ZrTi5C6 (C2/m, #12) by PBEsol+DMFT at 600 K with a fixed double counting, paramagnetic → paramagnet's gap by DMFT 0.0 eV, mass enhancement by DMFT 1.04, electronic heat capacity coefficient γ by DMFT, per formula unit 4.3 mJ/(mol K²), largest instantaneous local moment along one axis by DMFT 1.49 μB, paramagnet's largest lasting local moment along one axis by DMFT 0.02 μB